DFT results

formula  symmetry  system  method  remark  smallest-magnitude principal value of the ⁶⁹Ga hyperfine tensor [MHz]  ⁶⁹Ga principal hyperfine coupling constant (second largest in magnitude) [MHz]  gallium-69 hyperfine parameter along the principal axis of strongest coupling [MHz]
wurtzite GaN  P63mc  germanium incorporated on the nitrogen sublattice, charge 0, spin 1/2, about C1 symmetry, nucleus: Ga with 3 N at 1.91 to 1.93 Å and 1 Ge at 2.33 Å, 2.33 Å from the atom with the most spin  HSE06 hybrid DFT  the isotropic part lacks core polarization  151  151  347